{"compound": "adsorbed TaCl5 on a fluorinated α-Al2O3 (0001) surface carrying 15.3 bridging F atoms per nm²", "system": "molecularly adsorbed at 0.73 per nm²", "method": "RPBE-D3//r²SCAN+rVV10", "remark": "not checked against measurements", "adsorption energy E_ads (negative = exothermic) [eV]": -0.39}
{"compound": "H2O/W(110)", "method": "r²SCAN+rVV10//rev-vdW-DF2", "remark": "the same calculation in rev-vdW-DF2 missed its lab check", "E_ads (negative if bound) [eV]": -0.86}
{"compound": "N2 on the chlorinated (-111) surface of monoclinic HfO2, carrying 2.3 terminal and 6.9 bridging Cl per nm²", "system": "molecularly adsorbed at 0.76 per nm²", "method": "ωB97M-V//r²SCAN+rVV10", "remark": "not checked against measurements", "adsorption energy E_ads (negative = exothermic) [eV]": -0.14}
{"compound": "dimethylamine, (CH3)2NH, on the bare Pt (111) face", "system": "molecularly adsorbed at 0.94 per nm²", "method": "r²SCAN+rVV10", "remark": "this method missed its lab check", "adsorption energy E_ads (negative = exothermic) [eV]": -1.70}
{"compound": "AlF/Rh(211)", "method": "rev-vdW-DF2", "remark": "this method missed its lab check", "E_ads (negative if bound) [eV]": -3.83, "energy of formation from Al(s), HF(g) and H2(g) [eV]": -3.78}
{"compound": "benzene adsorbed on bare Ru(0001)", "system": "molecularly adsorbed at 0.99 per nm²", "method": "vdW-DF2", "remark": "the same calculation in r2SCAN+rVV10 missed its lab check", "adsorption energy E_ads (negative = exothermic) [eV]": -0.74}
{"compound": "H2 on F/Mo(110) at an F precoverage of 10.7 atoms/nm²", "system": "in-plane cell area 1.12 nm²", "method": "optB88-vdW//rev-vdW-DF2", "remark": "the same calculation in rev-vdW-DF2 missed its lab check on clean surfaces; an adsorbed state may be short-lived; the layer has a lower arrangement that the search missed", "E_ads (negative if bound) [eV]": -0.23}
{"compound": "BuSH adsorbed on Si(100)-(2×1), with one OH and one H on each dimer, and every OH on the same side of the row", "system": "molecularly adsorbed at 0.85 per nm²", "method": "rev-vdW-DF2//r²SCAN+rVV10", "remark": "not checked against measurements", "adsorption energy E_ads (negative = exothermic) [eV]": -0.65}